alpha-Al2O3 in R-3c, Te on O's site, net spin 1 μB at charge -1 and 0 μB at charge -2
functional: DD-r2SCAN
remark: one charge is never the lowest (negative U)
mass-weighted displacement ΔQ between the charge states (-1/-2): 1.80 amu^½ Å
largest displacement of an atom between the charge states (-1/-2): 0.17 Å

beta-Si3N4 in P63/m, C on Si's site next to Hf on Si's site, net spin 1 μB at charge +1 and 0 μB at charge 0, in a metastable form at charge 0
functional: HISS
mass-weighted displacement ΔQ between the charge states (+1/0): 2.02 amu^½ Å
largest displacement of an atom between the charge states (+1/0): 0.20 Å